Computed values

[r²SCAN+rVV10] 1L-MgI₂/1L-MoSSe: interfacial binding energy (Eb) = 12.3 meV/Å², interlayer spacing = 3.71 angstrom, interface dipole Δ = -0.0894 eV